crystal & case & method & remark & lg(k′/s⁻¹) at 200 °C and 100 Pa coreactant partial pressure, pseudo-first-order & lg(k′/s⁻¹) at 300 °C and 100 Pa coreactant partial pressure, pseudo-first-order & lg(k′/s⁻¹) at 400 °C and 100 Pa coreactant partial pressure, pseudo-first-order \\
\hline
the gas-phase reaction Ti(C5Me5)(OMe)3 + H2 → Ti(C5Me5)H(OMe)2 + MeOH & - & transition-state theory on r2SCAN-D4//PBE0-D3(BJ) & not checked against measurements; the saddle lies below the separated products & -10.2 & -7.8 & -6.1 \\
gas-phase reaction ZrEt4 + H2O → ZrEt3(OH) + C2H6 & - & transition-state theory on ωB97M-V//PBE0-D3(BJ) & not checked against measurements; the reactants first form a complex; the barrier from the reactants' complex may be much higher & 3.5 & 3.2 & 3.0 \\
gas-phase reaction InMe3 + H2S → InMe2(SH) + CH4 & - & transition-state theory on ωB97M(2)//PBE0-D3(BJ) & not checked against measurements; the barrier from the reactants' complex may be much higher & -2.5 & -1.6 & -1.0 \\
gas-phase reaction WBr4 + NH3 → WBr3(NH2) + HBr & - & transition-state theory on r2SCAN-D4//PBE0-D3(BJ) & not checked against measurements; the barrier from the reactants' complex may be much higher & -3.2 & -2.0 & -1.1 \\
gas-phase reaction Mo(NMe2)4 + NH3 → Mo(NH2)(NMe2)3 + HNMe2 & - & transition-state theory on PBE0-D3(BJ) & not checked against measurements; the barrier from the reactants' complex may be much higher & -4.0 & -2.9 & -2.1 \\
gas-phase reaction CoCp(chd) + H2 → CoH(chd) + CpH & chd: 1,3-cyclohexadiene & transition-state theory on CCSD(T)//PBE0-D3(BJ) & not checked against measurements; the saddle lies below the separated products; a large T1 diagnostic; the products need a change of spin; oxidative addition wasn't searched & -19.0 & -15.0 & -12.3 \\
gas-phase reaction GaI3 + NH3 → GaI2(NH2) + HI & - & transition-state theory on ωB97M(2)//ωB97M-V & not checked against measurements; the saddle lies below the separated products; the barrier from the reactants' complex may be much higher & -4.9 & -3.5 & -2.5 \\
gas-phase reaction PH3 + NH3 → PH2(NH2) + H2 & - & transition-state theory on r2SCAN-D4//PBE0-D3(BJ) & not checked against measurements; the barrier from the reactants' complex may be much higher & -24.0 & -19.2 & -15.9 \\
gas-phase reaction SiI4 + HF → SiFI3 + HI & - & transition-state theory on r2SCAN-D4//PBE0-D3(BJ) & not checked against measurements; the barrier from the reactants' complex may be much higher & -8.4 & -6.2 & -4.7 \\
the gas-phase reaction HfF4 + H2S → HfF3(SH) + HF & - & transition-state theory on PBE0-D3(BJ) & not checked against measurements; the saddle lies below the separated products; the barrier from the reactants' complex may be much higher & -1.7 & -0.8 & -0.2 \\
gas-phase reaction Ge(OEt)4 + H2S → Ge(OEt)3(SH) + EtOH & - & transition-state theory on ωB97M-V//PBE0-D3(BJ) & not checked against measurements; the barrier from the reactants' complex may be much higher & -6.6 & -5.1 & -4.0 \\
gas-phase reaction Ru(EtCp)Me(CO)2 + SiH4 → Ru(EtCp)H(CO)2 + SiH3Me & - & transition-state theory on ωB97M-V//PBE0-D3(BJ) & not checked against measurements; oxidative addition wasn't searched & -22.2 & -17.9 & -14.9 \\
gas-phase reaction W(OtBu)6 + H2O → W(OH)(OtBu)5 + tBuOH & - & transition-state theory on ωB97M(2)//PBE0-D3(BJ) & not checked against measurements; the barrier from the reactants' complex may be much higher & -16.4 & -13.4 & -11.2 \\
gas-phase reaction In(iPr-amd)3 + H2O → In(OH)(iPr-amd)2 + HiPr-amd & iPr-amd: N,N'-diisopropylacetamidinato & transition-state theory on ωB97M-V//PBE0-D3(BJ) & not checked against measurements; the saddle lies below the separated products; the barrier from the reactants' complex may be much higher & 0.5 & 0.7 & 0.8 \\
gas-phase reaction Y(OtBu)3 + NH3 → Y(NH2)(OtBu)2 + tBuOH & - & transition-state theory on PBE0-D3(BJ) & not checked against measurements; the saddle lies below the separated products; the reactants first form a complex; the barrier from the reactants' complex may be much higher & -0.6 & 1.0 & 2.1 \\
gas-phase reaction HfCp2Cl2 + NH3 → HfCpCl2(NH2) + CpH & - & transition-state theory on ωB97M(2)//PBE0-D3(BJ) & not checked against measurements; the barrier from the reactants' complex may be much higher & -13.2 & -10.4 & -8.5 \\
gas-phase reaction MoOBr3 + SiH4 → Mo(O)HBr2 + SiH3Br & - & transition-state theory on r2SCAN-D4//PBE0-D3(BJ) & not checked against measurements & -4.0 & -2.9 & -2.1 \\
gas-phase reaction CoCp(chd) + NH3 → Co(NH2)(chd) + CpH & chd: 1,3-cyclohexadiene & transition-state theory on PBE0-D3(BJ) & not checked against measurements; the products need a change of spin; the barrier from the reactants' complex may be much higher & -17.3 & -13.8 & -11.3 \\
the gas-phase reaction Pd(hfac)2 + H2 → PdH(hfac) + Hhfac & hfac: hexafluoroacetylacetonato & transition-state theory on PBE0-D3(BJ)//ωB97M-V & not checked against measurements; the saddle lies below the separated products; oxidative addition wasn't searched & -4.1 & -2.5 & -1.4 \\
gas-phase reaction As(OiPr)3 + NH3 → As(NH2)(OiPr)2 + iPrOH & - & transition-state theory on CCSD(T)//PBE0-D3(BJ) & not checked against measurements; the barrier from the reactants' complex may be much higher & -10.2 & -8.0 & -6.5 \\
gas-phase reaction Sn(OMe)4 + H2S → Sn(OMe)3(SH) + MeOH & - & transition-state theory on ωB97M-V//PBE0-D3(BJ) & not checked against measurements; the reactants first form a complex; the barrier from the reactants' complex may be much higher & 1.7 & 1.8 & 1.9 \\
gas-phase reaction MoCpMe(CO)3 + SiH4 → MoCpH(CO)3 + SiH3Me & - & transition-state theory on r2SCAN-D4//PBE0-D3(BJ) & not checked against measurements; oxidative addition wasn't searched & -17.8 & -14.3 & -11.8 \\
the gas-phase reaction Zr(MeCp)2Me(OMe) + HF → Zr(MeCp)2F(OMe) + CH4 & - & transition-state theory on CCSD(T)//PBE0-D3(BJ) & not checked against measurements; the reactants first form a complex; the barrier from the reactants' complex may be much higher & 1.1 & 1.3 & 1.5 \\
gas-phase reaction SiMe(OMe)3 + NH3 → Si(NH2)(OMe)3 + CH4 & - & transition-state theory on ωB97M(2)//PBE0-D3(BJ) & not checked against measurements; the barrier from the reactants' complex may be much higher & -22.4 & -18.1 & -15.1 \\
gas-phase reaction HfCp(NMe2)3 + HF → HfF(NMe2)3 + CpH & - & transition-state theory on CCSD(T)//PBE0-D3(BJ) & not checked against measurements; the barrier from the reactants' complex may be much higher & -2.3 & -1.5 & -0.9 \\
the gas-phase reaction NiBr2 + NH3 → NiBr(NH2) + HBr & - & transition-state theory on PBE0-D3(BJ) & not checked against measurements; the saddle lies below the separated products; the barrier from the reactants' complex may be much higher & -4.5 & -3.0 & -1.9 \\
gas-phase reaction PdCp(allyl) + NH3 → PdCp(NH2) + propene & - & transition-state theory on CCSD(T)//PBE0-D3(BJ) & not checked against measurements; the saddle lies below the separated products; a ground state's spin is unsure; the barrier from the reactants' complex may be much higher & -10.0 & -7.8 & -6.3 \\
gas-phase reaction Mg(EtCp)2 + H2O → Mg(EtCp)(OH) + EtCpH & - & transition-state theory on ωB97M-V//PBE0-D3(BJ) & not checked against measurements; the saddle lies below the separated products; the barrier from the reactants' complex may be much higher & 0.5 & 0.8 & 1.1 \\
gas-phase reaction B(NEt2)3 + H2O → B(NEt2)2(OH) + HNEt2 & - & transition-state theory on ωB97M(2)//PBE0-D3(BJ) & not checked against measurements; the barrier from the reactants' complex may be much higher & -9.3 & -7.2 & -5.6 \\
gas-phase reaction SiH3(NEt2) + NH3 → SiH3(NH2) + HNEt2 & - & transition-state theory on ωB97M-V//PBE0-D3(BJ) & not checked against measurements; the barrier from the reactants' complex may be much higher & -10.7 & -8.6 & -7.1 \\
gas-phase reaction Si2Cl6 + H2O → Si(SiCl3)Cl2(OH) + HCl & - & transition-state theory on ωB97M(2)//PBE0-D3(BJ) & not checked against measurements; the barrier from the reactants' complex may be much higher & -5.3 & -3.9 & -2.9 \\
gas-phase reaction SiPh(OMe)3 + HF → SiF(OMe)3 + C6H6 & - & transition-state theory on CCSD(T)//PBE0-D3(BJ) & not checked against measurements; the barrier from the reactants' complex may be much higher & -12.6 & -10.1 & -8.2 \\